DFT results

Calculations on a (100)-oriented film of Zr2PtSi2Ge (roughly 8 angstroms thick, using the ordered phase's crystallographic axes) with SG4 yield a WF of 4.09 eV.

Calculations on BaRu2BP (I4mm) with PBEsol (remark: without LO-TO splitting) yield a highest phonon wavenumber at q = 0 (without LO–TO splitting) of 548 cm⁻¹.